First-principles data

Compound  Case  Method  Remark  Result
GeSe2 with an amorphous structure  one triplet O2 molecule, single-cell bottleneck, center-to-nearest-atom distance 2.12 Å in the pristine glass, closest approach 2.76 Å between O and Se, evaluated at the transition state  r²SCAN+rVV10  a learned potential made the glass; the search can miss sites where the gas takes an electron or reacts; the top is approximate, as no saddle converged  q_Bader(molecule) -0.17 e; fraction of the free-molecule spin retained on the molecule 0.93; separation of the bonded atoms in the molecule 1.238 Å; max. atomic displ. (host atoms) 0.94 Å; strain energy E_strain of the host glass 0.47 eV
SnO2 with an amorphous structure  one triplet O2 molecule, at one cell's bottleneck, in a ring of 6 Sn and 6 O atoms, centred 1.28 Å from the nearest atom of the undisturbed glass, closest contact O to O 2.15 Å, at the transition state  r²SCAN+rVV10  a learned potential made the glass; bonds of the glass change; the search can miss sites where the gas takes an electron or reacts; a lower path may be missing; the top is approximate, as no saddle converged  q_Bader(molecule) -0.26 e; fraction of the free-molecule spin retained on the molecule 0.82; separation of the bonded atoms in the molecule 1.250 Å; max. atomic displ. (host atoms) 1.29 Å; strain energy E_strain of the host glass 2.79 eV
As2Se3 with an amorphous structure  one HF molecule, static geometry at the minimum-energy site of one simulation cell, centre 2.83 Å from the closest atom of the guest-free glass, closest contact H···Se = 2.12 Å  r²SCAN+rVV10  a learned potential made the glass  q_Bader(molecule) -0.11 e; separation of the bonded atoms in the molecule 0.969 Å; max. atomic displ. (host atoms) 0.23 Å; strain energy E_strain of the host glass 0.05 eV
amorphous Al2O3  one triplet O2 molecule, at one cell's lowest site, centred 2.47 Å from the nearest atom of the undisturbed glass, closest contact O to Al 2.40 Å, at rest  r²SCAN+rVV10  a learned potential made the glass; the search can miss sites where the gas takes an electron or reacts  q_Bader(molecule) -0.21 e; fraction of the free-molecule spin retained on the molecule 0.91; separation of the bonded atoms in the molecule 1.226 Å; max. atomic displ. (host atoms) 0.29 Å; strain energy E_strain of the host glass 0.32 eV